Calculated properties

Formula, Space group, Theory, Binding energy of the lowest zero-momentum exciton [eV], Photon energy of the first optically allowed exciton resonance [eV]
hexagonal RbBrF₂, "P6₃/mmc, #194", HSE06+BSE, 3.672, 3.074